At the GGA-PBEsol level, diffusive transport of ruthenium in the bulk of copper (remark: the same calculation in r2SCAN missed its lab check) shows a sum of migration energy and any defect formation energy of 2.56 eV. At the GGA-PBEsol level, Si diffusion along the Σ19 (116)[1-10] symmetric tilt grain boundary in bcc Mo (remark: the same calculation in r2SCAN missed its lab check) shows a total activation energy for diffusion along [1-10] of 1.51 eV.